{"compound": "HfVO4", "space_group": "I4_1md", "method": "HSE06 hybrid DFT", "largest absolute integrated magnetization in any V atomic sphere [μB]": 0.81}
{"compound": "Ba3Bi4O", "space_group": "P21/c", "method": "r²SCAN+rVV10", "atomic volume [Å³ per atom]": 35.5}
{"compound": "neodymium bismuthide", "space_group": "Fm-3m", "method": "r²SCAN+rVV10", "real part of the dielectric function at 633 nm": 9.0, "dielectric loss factor ε″ at 633 nm wavelength": 12}
{"compound": "C8H8BF2LiN2O4", "space_group": "P2_1/m", "method": "r²SCAN+rVV10", "conduction-band density-of-states effective mass [mₑ]": 22, "effective density of states for electrons at room temperature [per cm³]": 2.6e+21, "energy offset of the second conduction band from the first [eV]": 0.00, "mh* [mₑ]": 28, "density of states effective mass of holes [mₑ]": 16, "Nv at room temperature [per cm³]": 1.5e+21}
{"compound": "Ni2PdCu6", "space_group": "P-6m2", "method": "r2SCAN meta-GGA", "atomic volume [Å³ per atom]": 11.8}
{"compound": "FrEuMo2O8", "space_group": "P-3m1", "method": "r²SCAN+U shifted to the HSE06 gap", "n∞": 1.68, "electronic part of the relative permittivity (εel)": 2.82, "refractive index n (λ = 589 nm)": 1.70, "Δn(λ → ∞)": 0.028, "birefringence (λ = 589 nm)": 0.029, "Abbe number (νd)": 42}
{"compound": "SrScPt2", "space_group": "P4/mmm", "method": "r2SCAN meta-GGA", "optical reflectivity R at 450 nm [%]": 40, "optical reflectivity R at 550 nm [%]": 55, "optical reflectivity R at 633 nm [%]": 59, "optical reflectivity R at 650 nm [%]": 60}
{"compound": "TiRu4Ga3", "space_group": "I4/mmm", "method": "r2SCAN meta-GGA", "11 component of the elastic stiffness tensor in Voigt notation [GPa]": 386, "12 component of the elastic stiffness tensor in Voigt notation [GPa]": 133, "13 component of the elastic stiffness tensor in Voigt notation [GPa]": 167, "33 component of the elastic stiffness tensor in Voigt notation [GPa]": 361, "44 component of the elastic stiffness tensor in Voigt notation [GPa]": 118, "66 component of the elastic stiffness tensor in Voigt notation [GPa]": 87.4}
{"compound": "LaCo4Ge2", "space_group": "P4_2/mnm", "method": "r2SCAN meta-GGA", "mean Bader charge on lanthanum atoms [e]": 1.39, "mean Bader charge on cobalt atoms [e]": -0.04, "mean Bader charge on germanium atoms [e]": -0.61}
{"compound": "Ca122", "space_group": "I4/mmm", "method": "r2SCAN meta-GGA", "normalized volume derivative of the magnetic moment, (V/M)(dM/dV)": 0.58, "B [GPa]": 60.1}
{"compound": "MgSc5S6", "space_group": "C2/m", "method": "r2SCAN meta-GGA", "unscreened plasma frequency [eV]": 3.70, "RMS Fermi velocity [×10⁵ m/s]": 4.97, "λ × ρ0 [×10⁻¹⁶ Ω m²]": 19.2, "minimum plasma frequency [eV]": 2.92, "ωp,max [eV]": 4.40, "figure of merit ρλ along the optimal transport axis [×10⁻¹⁶ Ω m²]": 14.2}
{"compound": "Y2ScPt2In3", "space_group": "Amm2", "method": "r2SCAN meta-GGA", "optical reflectivity R at 450 nm [%]": 50, "optical reflectivity R at 550 nm [%]": 55, "optical reflectivity R at 633 nm [%]": 59, "optical reflectivity R at 650 nm [%]": 59}
{"compound": "Hg2IrF8", "space_group": "C2/m", "method": "r2SCAN meta-GGA", "mean Ir spin magnetic moment including the spin polarization it induces [μB]": 1}
{"compound": "K3B5O8(OH)2", "space_group": "Fdd2", "method": "r2SCAN meta-GGA", "occupation n_3p per K atom": 6.0, "mean energy of the filled potassium 3p states measured from the valence band edge [eV]": -11.09, "occupation n_1s per H atom": 0.4, "mean energy of the filled hydrogen 1s states measured from the valence band edge [eV]": -6.50, "occupation n_2p per B atom": 1.1, "mean energy of the filled boron 2p states measured from the valence band edge [eV]": -4.57}
{"compound": "TaW2Mo5", "space_group": "I4/mmm", "method": "r2SCAN meta-GGA", "atomic volume [Å³ per atom]": 15.9}
{"compound": "CsRhTe2", "space_group": "R-3m", "method": "r²SCAN with spin–orbit coupling", "VB spin splitting [meV]": 0.00, "linear-in-k valence-band spin-splitting parameter [eV Å]": 0.00, "energy separation of the spin-split conduction bands [meV]": 0.00, "spin-splitting strength α in the conduction band [eV Å]": 0.00}
{"compound": "TiPdZn2", "space_group": "F-43m", "method": "r2SCAN meta-GGA", "Pd–Zn nearest-neighbor distance [angstrom]": 2.66, "Ti–Pd nearest-neighbor distance [angstrom]": 2.66, "Ti–Zn nearest-neighbor distance [angstrom]": 2.66}
{"compound": "C7H9ClN4O", "space_group": "P-1", "method": "r²SCAN with spin–orbit coupling", "VB spin splitting [meV]": 0.00, "linear-in-k valence-band spin-splitting parameter [eV Å]": 0.00, "energy separation of the spin-split conduction bands [meV]": 0.00, "spin-splitting strength α in the conduction band [eV Å]": 0.00}
{"compound": "Fe2Pt", "space_group": "C2/m", "method": "r2SCAN meta-GGA", "E_f [eV atom⁻¹]": -0.20}
{"compound": "C10H10F6N2PPd", "space_group": "P-1", "method": "r²SCAN+rVV10", "occupation n_2p per C atom": 2.8, "mean energy of the filled carbon 2p states measured from the valence band edge [eV]": -5.52, "occupation n_3p per P atom": 0.8, "mean energy of the filled phosphorus 3p states measured from the valence band edge [eV]": -8.58, "occupation n_2p per F atom": 5.6, "mean energy of the filled fluorine 2p states measured from the valence band edge [eV]": -5.45}
{"compound": "Hf2PdP2", "space_group": "P63/mmc", "method": "r2SCAN meta-GGA", "unscreened free-electron (Drude) plasma energy [eV]": 2.79, "lowest bare plasma energy over all polarisations [eV]": 2.68, "ħω of the lowest plasmon [eV]": 19.29, "solar absorptance of an opaque sample [%]": 46, "visible light transmission (VLT) through a 10 nm film [%]": 24, "spectral width of the indefinite-permittivity range [eV]": 0.00}
{"compound": "BaCrCoP2", "space_group": "I-4m2", "method": "r2SCAN meta-GGA", "unscreened plasma frequency [eV]": 1.99, "RMS Fermi velocity [×10⁵ m/s]": 2.64, "λ × ρ0 [×10⁻¹⁶ Ω m²]": 35.8, "minimum plasma frequency [eV]": 1.23, "ωp,max [eV]": 2.28, "figure of merit ρλ along the optimal transport axis [×10⁻¹⁶ Ω m²]": 28.1}
{"compound": "LiBiO2", "space_group": "Ibam", "method": "r²SCAN+rVV10 shifted to the HSE06 gap", "n∞": 2.24, "electronic part of the relative permittivity (εel)": 5.00, "refractive index n (λ = 589 nm)": 2.36, "Δn(λ → ∞)": 0.196, "birefringence (λ = 589 nm)": 0.277, "Abbe number (νd)": 13}
{"compound": "LaMg2Ni2", "space_group": "I4/mmm", "method": "r2SCAN meta-GGA", "optical reflectivity R at 450 nm [%]": 64, "optical reflectivity R at 550 nm [%]": 59, "optical reflectivity R at 633 nm [%]": 61, "optical reflectivity R at 650 nm [%]": 61}